Simulation summary

Within DFT-PBE, SnNi3(0001) surface [P63/mmc, hexagonal] (4.2 Å film) (remark: doubtful: it includes the strain energy of another functional's geometry) is found to have a surface energy per unit area of 1.48 J m-2.
The neutral molybdenum vacancy (site 2 of 2) in MoTaN2 [P3m1, trigonal] (32-atom cell, from the pure elements) was studied in DFT-PBEsol (remark: doubtful: it includes the strain energy of another functional's geometry), where its E_form equals 1.33 eV.
LiBiTi2O6 [Pm] was studied in DFT-HSE06, where its calculated largest E_g near the Fermi energy equals 4.251 eV and its calculated energy separation between the highest filled and lowest empty states equals 4.251 eV.
A 2D sheet of 3R-tungsten disulfide (2 layers) was studied in DFT-PBE, where its calculated minimum direct energy gap equals 1.906 eV. Experimentally, bulk WS2 (3R, R3m) has a smallest direct gap of 2.06 eV (77 K, A exciton transition energy, exciton binding not added).